Within the study of a defect (r2SCAN, against HSE06's band edges), Ag_{i} in Ca6OSn2 in No. 225 is found to have an energy of formation of the defect with the Fermi energy at the gap centre, in the growth limit that favours it of 2.11 eV and a formation energy of the interstitial with the Fermi level at midgap, referenced to the pure element of 1.39 eV.
Au_{Al} in Al2BiP in No. 122 was studied in the study of a defect (r2SCAN+rVV10, against HSE06's band edges), where its energy of formation of the defect with the Fermi energy at the gap centre, in the growth limit that favours it equals 2.93 eV.
Within the study of a defect (r2SCAN+rVV10, against HSE06's band edges), H_{i} in 2H-LiNbS2 is found to have an energy of formation of the defect with the Fermi energy at the gap centre, in the growth limit that favours it of 1.68 eV.
Within the study of a defect (r2SCAN, against HSE06's band edges, with one trapped carrier's self-interaction removed), Au on Zn's site in Sr2ZnS3 in Pnma is found to have an energy of formation of the defect with the Fermi energy at the gap centre, in the growth limit that favours it of 0.22 eV.
H_{i} in cubic aluminum monophosphide was studied in the study of a defect (r2SCAN, against HSE06's band edges), where its energy of formation of the defect with the Fermi energy at the gap centre, in the growth limit that favours it equals 1.92 eV.
Within the study of a defect (r2SCAN+rVV10, against HSE06's band edges), Sc_{Sn} in As4BeMgSn2 in No. 82 is found to have an energy of formation of the defect with the Fermi energy at the gap centre, in the growth limit that favours it of 1.54 eV and a formation energy of the defect on its preferred site (Fermi level at midgap, most favourable chemical potentials) of 1.54 eV.
Th on Pa's site in Li3PaS4 in P2/c was studied in the study of a defect (r2SCAN, against HSE06's band edges, with one trapped carrier's self-interaction removed), where its energy of formation of the defect with the Fermi energy at the gap centre, in the growth limit that favours it equals 0.53 eV.
Within the study of a defect (r2SCAN, against HSE06's band edges), Fe_{Ti} in monoclinic lanthanum dititanate is found to have an energy of formation of the defect with the Fermi energy at the gap centre, in the growth limit that favours it of 0.39 eV.